Simulation summary

Formula, Symmetry, System, Functional, Remark, Result
Ga₄Te₃S, #156, at a (0001) biaxial strain of -2%, PBE+D3(BJ), -, lattice constant a 3.895 Å; lattice constant c 16.45 Å
Al₈Te₄Se₃S, -, nanosheet, LDA, doubtful, electron affinity 3.71 eV
ZnSiN₂, #156, "neutral missing Si atom, 36-atom supercell, elemental reference states", PBE+D3(BJ), doubtful: it includes the strain energy of another functional's geometry, formation energy 5.16 eV
LaNiGa₂, #65, "(100) slab, 8.5 Å thick film", PBE, -, computed band gap 0.00 eV
LiOH, #129, "nanosheet, 1-layer slab", HSE06@PBE, -, computed band gap 5.62 eV
ZnCdCu₂F₈, #97, -, HSE06, -, magnetic moment 0.17 μB/atom
CdMg₃SeTe₃, #25, -, PBEsol, -, lattice constant a 4.488 Å; lattice constant b 8.995 Å; lattice constant c 6.305 Å; density 4.222 g/cm³; mean distance to the nearest neighbour 2.689 Å; mean distance from Te to its 4 nearest neighbours 2.784 Å
GeSnO₄, #65, "N incorporated on the O sublattice (next to 2 Ge and 1 Sn), sublattice concentration 1/16", HSE06@PBE, -, computed widest gap near the Fermi level 2.802 eV; computed gap between filled and empty levels 2.802 eV; net spin moment of the cell 1 μB; largest spin moment on one atom 0.314 μB